Computed values

At the DFT-HSE06 level, monoclinic (P21/c) Hf0.5Zr0.5O2 with La on 3.12% of the cation sites and H on 1.56% of the anion sites (stress-free, one quasi-random Zr16Hf15LaO63H cell) (remark: not checked against measurements) shows a min(a_pc, b_pc, c_pc) of 5.157 angstrom, an intermediate-length cell edge in the pseudocubic setting of 5.199 angstrom and a longest pseudocubic lattice constant of 5.324 angstrom.
According to r2SCAN+rVV10, Ti-doped polar orthorhombic HfO2 (Pca2₁) with Ti on 6.25% of cation sites (in-plane lattice fixed to the polar phase's (001) plane at 0% biaxial strain, most stable orientation of this phase, one Hf30Ti2O64 special quasirandom structure) (remark: not checked against measurements) has a min(a_pc, b_pc, c_pc) of 4.999 angstrom, an intermediate-length cell edge in the pseudocubic setting of 5.030 angstrom and a longest pseudocubic lattice constant of 5.222 angstrom.